AgAlSb4O12 [P2/m] | DFT (PBE) | lattice parameter a 4.595 angstrom | b lattice parameter 9.193 angstrom | c-axis length 5.281 angstrom
Ti2HfCN2 [Imm2] | DFT (PBEsol) | lattice parameter a 3.080 angstrom | b lattice parameter 4.335 angstrom | c-axis length 9.254 angstrom | D_calc 8.447 g/cm^3 | average distance from each atom to its closest neighbor 2.133 angstrom | min. internuclear distance 2.109 angstrom
PdNiSi2 [Pmn2_1] | DFT (PBEsol) | Debye temperature from elastic constants 449.1 K
In4AlPAs4 [Cm], neutral Al self-interstitial, 30 atoms per supercell | DFT (PBE) | maximum displacement of a host atom from its unrelaxed position 0.135 angstrom